DFT results

- monoclinic Te2IBr (C2/m): derived from a calculation of effective masses (r2SCAN on HSE06+D3's structure, without spin-orbit coupling) r2SCAN contrast between electron and hole directions 14.4